{"formula": "intermetallic BaCuZn₂(112̄0) slab", "sg": "No. 160", "case": "8.6 Å slab", "xc": "HLE17", "work function Φ [eV]": 2.98}
{"formula": "intermetallic Au₃SnBi₃", "case": "(101̄1) thin film, thickness t ≈ 14 Å (ordered-cell indices), Pb substitution at the outermost Bi sites", "xc": "HSE", "work function Φ [eV]": 3.72}
{"formula": "intermetallic LaPtPdIn(112̄0) slab", "sg": "No. 160", "case": "6.9 Å slab", "xc": "rev-vdW-DF2", "work function Φ [eV]": 3.72}
{"formula": "Ir2Rh", "sg": "Immm", "case": "(001) surface, 12.1 Å film", "xc": "GGA-PBEsol", "work function Φ [eV]": 5.00}